Computed values

tetragonal LiBiTi2O6 (P4/mmm) / mBJ (remark: doubtful) / me* 0.92 m_0
cubic CsSnBr3 (Pm-3m), +1% biaxial strain in the (110) plane / r2SCAN (remark: doubtful: the result may have an error that comes from the set-up or the analysis) / me* 0.14 m_0
LuGaO3 (P63/mmc) / LAK / me* 0.36 m_0
monoclinic MgGeO2 (C2/m) / PBE / me* 0.79 m_0